Calculated properties

At the PBEsol at r2SCAN's lattice level, the vacancy-carbon pair (v(Si)–C(Si)) in Si (charge +1, C3v symmetry, local vibrational mode: the only one, 2-fold degenerate) shows a vibrational wavenumber in the harmonic approximation using a cell with 64 sites and a single k point of 721 1/cm.
According to PBEsol, the band of the symmetric C-H stretch of CH3 bonded to Si (3 modes per cell) at the reacting site after the step N-H* + SiMe3(NMe2) → N-SiMe3* + HNMe2 on low-cristobalite SiO2(101) (NH2 coverage: 4.9 nm⁻²) (1.6 nm² per periodic cell) (remark: such values missed their lab check in r2SCAN+rVV10; one of several forms of this termination; the product may have lower forms) has a harmonic vibrational frequency (intensity-weighted average) of 2944 1/cm.
According to rev-vdW-DF2, the band of the bend of NH bonded to two Si (mixed with the antisymmetric Si-N stretch of NH bonded to two Si; the 2nd highest in wavenumber of 3 such; one mode per cell) at the reacting site after the step Mo(CO)6 → Mo(CO)5* + CO on β-Si3N4(0001) with 6.0 NH2/nm² and 6.0 NH/nm² (1.5 nm² per periodic cell) (remark: such values missed their lab check in r2SCAN+rVV10; the product may have lower forms) has a harmonic vibrational wavenumber ν̃ of 1131 1/cm.